Simulation summary

crystal; system; method; remark; result
the reaction SiCl2N(C(CH3)(NCH3))(CH3)* → Me-amd* + SiCl2* on Si-terminated CoSi2(111); Me-amd: N,N'-dimethylacetamidinate; rev-vdW-DF2; not checked against measurements; reaction energy (each species adsorbed separately) 0.38 eV
amorphous SiO2 with 4.1×10¹⁴ OH/cm²; "reaction O-H* + O-HfCl3* → (O)2HfCl2* + HCl (later ligand exchange; following O-H* + HfCl4 → O-HfCl3* + HCl; the grafted Hf is bonded to one O and one OH of the surface), periodic surface cell, 1.45 nm²"; ωB97M-V//r2SCAN+rVV10; "not checked against measurements; one patch of a glass that a learned potential made"; "reaction energy (to the separated products) 0.84 eV; reaction energy (to the adsorbed products, before desorption) 0.45 eV; desorption energy of the gaseous product 0.38 eV"
bare Ru(0001) slab; "reaction Ru(chd)(CO)3 → Ru(chd)(CO)2* + CO* (Ru(chd)(CO)3 = tricarbonyl(1,3-cyclohexadiene)ruthenium) at a full inhibitor layer of pyridine (bound by pyridine → pyridine*; 2.5 per nm²), less one molecule per cell,, simulation cell cross-section 1.57 nm²"; r2SCAN+rVV10; "not checked against measurements; other bonds change too"; reaction energy (from the separated reactants to the adsorbed products) -4.52 eV
reaction MoOCl4* + H* → MoOCl3* + HCl* on Si-terminated tetragonal MoSi2(112); -; rev-vdW-DF2; "this method puts whole depositions too far uphill; the surface itself rearranges"; reaction energy (each species adsorbed separately) 0.39 eV